Simulation summary

Calculations on a neutral Cr atom interacting with a neutral Pt atom in vacuum (lowest-energy electronic solution found, head-on encounter, energy as ECM) with scalar-relativistic MP2 (remark: not checked against measurements; lacks spin-orbit coupling, which matters here; far from CCSD(T), as second order isn't enough) yield a r_min at 10 eV of 1.470 Å. Calculations on a neutral H atom interacting with a neutral Pt atom in vacuum (lowest-energy electronic solution found, head-on encounter, energy as ECM) with scalar-relativistic CCSD(T) (remark: not checked against measurements; lacks spin-orbit coupling, which matters here) yield a r_min at 1 eV of 1.077 Å, a r_min at 3 eV of 1.022 Å, a r_min at 10 eV of 0.902 Å, a r_min at 30 eV of 0.740 Å and a r_min at 100 eV of 0.543 Å.